Computed values

| formula | space group | method | formation energy [eV/atom] |
|---|---|---|---|
| CuAl₂BiSe₂ | No. 119 | r2SCAN | -0.4 |
| ordered RhCd₀.₅Zn₁.₅ | No. 65 | MS0 | -0.3 |